Computed values

crystal  space group  system  theory  remark  result
PMW  Fm3̄m, cubic  negative charge carriers (e⁻)  HSE06 with spin–orbit coupling  -  absolute Seebeck coefficient S(T = 900 K) at doping level N = 1e+18 cm⁻³ -769 μV/K; absolute Seebeck coefficient S(T = 900 K) at doping level N = 1e+19 cm⁻³ -571 μV/K; absolute Seebeck coefficient S(T = 900 K) at doping level N = 1e+20 cm⁻³ -375 μV/K; absolute Seebeck coefficient S(T = 900 K) at doping level N = 1e+21 cm⁻³ -194 μV/K
Ca₂ZrSi₄O₁₂  P2₁/m, monoclinic  negative charge carriers (e⁻)  r2SCAN with spin–orbit coupling  -  absolute Seebeck coefficient S(T = 900 K) at doping level N = 1e+18 cm⁻³ -792 μV/K; absolute Seebeck coefficient S(T = 900 K) at doping level N = 1e+19 cm⁻³ -594 μV/K; absolute Seebeck coefficient S(T = 900 K) at doping level N = 1e+20 cm⁻³ -396 μV/K; absolute Seebeck coefficient S(T = 900 K) at doping level N = 1e+21 cm⁻³ -203 μV/K
BaYCuTe₃  Cmcm, orthorhombic  negative charge carriers (e⁻)  HSE06 with spin–orbit coupling  -  absolute Seebeck coefficient S(T = 900 K) at doping level N = 1e+18 cm⁻³ -520 μV/K; absolute Seebeck coefficient S(T = 900 K) at doping level N = 1e+19 cm⁻³ -352 μV/K; absolute Seebeck coefficient S(T = 900 K) at doping level N = 1e+20 cm⁻³ -168 μV/K
CdSiAsP  I2₁2₁2₁, orthorhombic  p-type carriers  HSE06 with spin–orbit coupling  -  absolute Seebeck coefficient S(T = 900 K) at doping level N = 1e+18 cm⁻³ 695 μV/K; absolute Seebeck coefficient S(T = 900 K) at doping level N = 1e+19 cm⁻³ 498 μV/K; absolute Seebeck coefficient S(T = 900 K) at doping level N = 1e+20 cm⁻³ 310 μV/K; absolute Seebeck coefficient S(T = 900 K) at doping level N = 1e+21 cm⁻³ 150 μV/K
Sn4GeTe4Se  R3m  holes  HSE06 with spin–orbit coupling  -  absolute Seebeck coefficient S(T = 900 K) at doping level N = 1e+18 cm⁻³ -32 μV/K; absolute Seebeck coefficient S(T = 900 K) at doping level N = 1e+19 cm⁻³ 60 μV/K; absolute Seebeck coefficient S(T = 900 K) at doping level N = 1e+20 cm⁻³ 186 μV/K
Li6WN4  P42/nmc  electrons  r2SCAN with spin–orbit coupling  -  absolute Seebeck coefficient S(T = 900 K) at doping level N = 1e+18 cm⁻³ -792 μV/K; absolute Seebeck coefficient S(T = 900 K) at doping level N = 1e+19 cm⁻³ -594 μV/K; absolute Seebeck coefficient S(T = 900 K) at doping level N = 1e+20 cm⁻³ -396 μV/K; absolute Seebeck coefficient S(T = 900 K) at doping level N = 1e+21 cm⁻³ -205 μV/K
wolframite-type indium orthotantalate  -  negative charge carriers (e⁻)  HSE06 with spin–orbit coupling  -  absolute Seebeck coefficient S(T = 900 K) at doping level N = 1e+18 cm⁻³ -742 μV/K; absolute Seebeck coefficient S(T = 900 K) at doping level N = 1e+19 cm⁻³ -544 μV/K; absolute Seebeck coefficient S(T = 900 K) at doping level N = 1e+20 cm⁻³ -348 μV/K; absolute Seebeck coefficient S(T = 900 K) at doping level N = 1e+21 cm⁻³ -176 μV/K
Sr6YGa(BO3)6  R-3  electrons  HSE06 with spin–orbit coupling  -  absolute Seebeck coefficient S(T = 900 K) at doping level N = 1e+18 cm⁻³ -552 μV/K; absolute Seebeck coefficient S(T = 900 K) at doping level N = 1e+19 cm⁻³ -355 μV/K; absolute Seebeck coefficient S(T = 900 K) at doping level N = 1e+20 cm⁻³ -170 μV/K
La₃BiO₆  R3̄, rhombohedral  negative charge carriers (e⁻)  HSE06 with spin–orbit coupling  The electrons are so heavy that they may hop rather than move in bands, which the calculation assumes  absolute Seebeck coefficient S(T = 900 K) at doping level N = 1e+18 cm⁻³ -759 μV/K; absolute Seebeck coefficient S(T = 900 K) at doping level N = 1e+19 cm⁻³ -560 μV/K; absolute Seebeck coefficient S(T = 900 K) at doping level N = 1e+20 cm⁻³ -361 μV/K; absolute Seebeck coefficient S(T = 900 K) at doping level N = 1e+21 cm⁻³ -151 μV/K
BS₂F₃  C2/c, monoclinic  p-type carriers  r2SCAN with spin–orbit coupling  -  absolute Seebeck coefficient S(T = 900 K) at doping level N = 1e+18 cm⁻³ 791 μV/K; absolute Seebeck coefficient S(T = 900 K) at doping level N = 1e+19 cm⁻³ 593 μV/K; absolute Seebeck coefficient S(T = 900 K) at doping level N = 1e+20 cm⁻³ 394 μV/K; absolute Seebeck coefficient S(T = 900 K) at doping level N = 1e+21 cm⁻³ 197 μV/K
MgAl2Si6O16  P1  holes  HSE06 with spin–orbit coupling  The holes are so heavy that they may hop rather than move in bands, which the calculation assumes  absolute Seebeck coefficient S(T = 900 K) at doping level N = 1e+18 cm⁻³ 815 μV/K; absolute Seebeck coefficient S(T = 900 K) at doping level N = 1e+19 cm⁻³ 616 μV/K; absolute Seebeck coefficient S(T = 900 K) at doping level N = 1e+20 cm⁻³ 418 μV/K; absolute Seebeck coefficient S(T = 900 K) at doping level N = 1e+21 cm⁻³ 222 μV/K
InNbO4  Pnc2  electrons  HSE06 with spin–orbit coupling  -  absolute Seebeck coefficient S(T = 900 K) at doping level N = 1e+18 cm⁻³ -833 μV/K; absolute Seebeck coefficient S(T = 900 K) at doping level N = 1e+19 cm⁻³ -634 μV/K; absolute Seebeck coefficient S(T = 900 K) at doping level N = 1e+20 cm⁻³ -436 μV/K; absolute Seebeck coefficient S(T = 900 K) at doping level N = 1e+21 cm⁻³ -237 μV/K
zirconium triselenide  P2₁/m, monoclinic  p-type carriers  HSE06 with spin–orbit coupling  -  absolute Seebeck coefficient S(T = 900 K) at doping level N = 1e+18 cm⁻³ 279 μV/K; absolute Seebeck coefficient S(T = 900 K) at doping level N = 1e+19 cm⁻³ 444 μV/K; absolute Seebeck coefficient S(T = 900 K) at doping level N = 1e+20 cm⁻³ 257 μV/K; absolute Seebeck coefficient S(T = 900 K) at doping level N = 1e+21 cm⁻³ 100 μV/K
In₂AlP₃  I4̄m2, tetragonal  negative charge carriers (e⁻)  r2SCAN with spin–orbit coupling  -  absolute Seebeck coefficient S(T = 900 K) at doping level N = 1e+18 cm⁻³ -601 μV/K; absolute Seebeck coefficient S(T = 900 K) at doping level N = 1e+19 cm⁻³ -409 μV/K; absolute Seebeck coefficient S(T = 900 K) at doping level N = 1e+20 cm⁻³ -243 μV/K; absolute Seebeck coefficient S(T = 900 K) at doping level N = 1e+21 cm⁻³ -124 μV/K
ordered Cd₀.₅Zn₀.₅Te₀.₇₅Se₀.₂₅  C2, monoclinic  negative charge carriers (e⁻)  r2SCAN with spin–orbit coupling  -  absolute Seebeck coefficient S(T = 900 K) at doping level N = 1e+18 cm⁻³ -357 μV/K; absolute Seebeck coefficient S(T = 900 K) at doping level N = 1e+19 cm⁻³ -176 μV/K; absolute Seebeck coefficient S(T = 900 K) at doping level N = 1e+20 cm⁻³ -71 μV/K
K₄PbF₆  R3̄c, rhombohedral  negative charge carriers (e⁻)  HSE06 with spin–orbit coupling  The electrons are so heavy that they may hop rather than move in bands, which the calculation assumes  absolute Seebeck coefficient S(T = 900 K) at doping level N = 1e+18 cm⁻³ -807 μV/K; absolute Seebeck coefficient S(T = 900 K) at doping level N = 1e+19 cm⁻³ -609 μV/K; absolute Seebeck coefficient S(T = 900 K) at doping level N = 1e+20 cm⁻³ -410 μV/K; absolute Seebeck coefficient S(T = 900 K) at doping level N = 1e+21 cm⁻³ -204 μV/K
BaHBr  P4/nmm  holes  r2SCAN with spin–orbit coupling  -  absolute Seebeck coefficient S(T = 900 K) at doping level N = 1e+18 cm⁻³ 699 μV/K; absolute Seebeck coefficient S(T = 900 K) at doping level N = 1e+19 cm⁻³ 501 μV/K; absolute Seebeck coefficient S(T = 900 K) at doping level N = 1e+20 cm⁻³ 306 μV/K; absolute Seebeck coefficient S(T = 900 K) at doping level N = 1e+21 cm⁻³ 140 μV/K
strontium hydride chloride  P4/nmm, tetragonal  p-type carriers  r2SCAN with spin–orbit coupling  The holes are so heavy that they may hop rather than move in bands, which the calculation assumes  absolute Seebeck coefficient S(T = 900 K) at doping level N = 1e+18 cm⁻³ 855 μV/K; absolute Seebeck coefficient S(T = 900 K) at doping level N = 1e+19 cm⁻³ 656 μV/K; absolute Seebeck coefficient S(T = 900 K) at doping level N = 1e+20 cm⁻³ 458 μV/K; absolute Seebeck coefficient S(T = 900 K) at doping level N = 1e+21 cm⁻³ 257 μV/K
BaAu₂SnSe₃S  P1, triclinic  p-type carriers  r2SCAN with spin–orbit coupling  The undoped crystal's own electrons and holes change the coefficient by 10 μV/K or more up to 10¹⁸ per cm³ at 900 K, and the second set's often at heavier doping and lower temperature too. Those values hang on the gap, and on giving electrons and holes the same relaxation time. r2SCAN usually makes a gap too narrow. HSE06 gives these bands a gap of 1.29 eV  absolute Seebeck coefficient S(T = 900 K) at doping level N = 1e+18 cm⁻³ 495 μV/K; absolute Seebeck coefficient S(T = 900 K) at doping level N = 1e+19 cm⁻³ 382 μV/K; absolute Seebeck coefficient S(T = 900 K) at doping level N = 1e+20 cm⁻³ 193 μV/K; absolute Seebeck coefficient S(T = 900 K) at doping level N = 1e+21 cm⁻³ 53 μV/K
BaAgAlF₆  P312, trigonal  p-type carriers  r2SCAN with spin–orbit coupling  The holes are so heavy that they may hop rather than move in bands, which the calculation assumes  absolute Seebeck coefficient S(T = 900 K) at doping level N = 1e+18 cm⁻³ 871 μV/K; absolute Seebeck coefficient S(T = 900 K) at doping level N = 1e+19 cm⁻³ 673 μV/K; absolute Seebeck coefficient S(T = 900 K) at doping level N = 1e+20 cm⁻³ 474 μV/K; absolute Seebeck coefficient S(T = 900 K) at doping level N = 1e+21 cm⁻³ 274 μV/K
LiY(CN₂)₂  Pbcn, orthorhombic  p-type carriers  r2SCAN with spin–orbit coupling  -  absolute Seebeck coefficient S(T = 900 K) at doping level N = 1e+18 cm⁻³ 797 μV/K; absolute Seebeck coefficient S(T = 900 K) at doping level N = 1e+19 cm⁻³ 599 μV/K; absolute Seebeck coefficient S(T = 900 K) at doping level N = 1e+20 cm⁻³ 401 μV/K; absolute Seebeck coefficient S(T = 900 K) at doping level N = 1e+21 cm⁻³ 212 μV/K
BaMgSi  Pnma, orthorhombic  negative charge carriers (e⁻)  HSE06 with spin–orbit coupling  -  absolute Seebeck coefficient S(T = 900 K) at doping level N = 1e+18 cm⁻³ 17 μV/K; absolute Seebeck coefficient S(T = 900 K) at doping level N = 1e+19 cm⁻³ -90 μV/K; absolute Seebeck coefficient S(T = 900 K) at doping level N = 1e+20 cm⁻³ -221 μV/K; absolute Seebeck coefficient S(T = 900 K) at doping level N = 1e+21 cm⁻³ -98 μV/K
K₃(SeO₄)F  I4/mcm, tetragonal  p-type carriers  HSE06 with spin–orbit coupling  -  absolute Seebeck coefficient S(T = 900 K) at doping level N = 1e+18 cm⁻³ 845 μV/K; absolute Seebeck coefficient S(T = 900 K) at doping level N = 1e+19 cm⁻³ 646 μV/K; absolute Seebeck coefficient S(T = 900 K) at doping level N = 1e+20 cm⁻³ 448 μV/K; absolute Seebeck coefficient S(T = 900 K) at doping level N = 1e+21 cm⁻³ 248 μV/K
cubic Laves phase CuBe₂  -  p-type carriers  r2SCAN with spin–orbit coupling  The undoped crystal's own electrons and holes change the coefficient by 10 μV/K or more up to 10²¹ per cm³ at 300 K, up to 10²¹ at 600 K and up to 10²¹ at 900 K, and the second set's often at heavier doping and lower temperature too. Those values, of which some even have their sign reversed, hang on the overlap, and on giving electrons and holes the same relaxation time. r2SCAN can close a real gap  absolute Seebeck coefficient S(T = 900 K) at doping level N = 1e+18 cm⁻³ -1 μV/K; absolute Seebeck coefficient S(T = 900 K) at doping level N = 1e+19 cm⁻³ -1 μV/K; absolute Seebeck coefficient S(T = 900 K) at doping level N = 1e+20 cm⁻³ -1 μV/K; absolute Seebeck coefficient S(T = 900 K) at doping level N = 1e+21 cm⁻³ 0 μV/K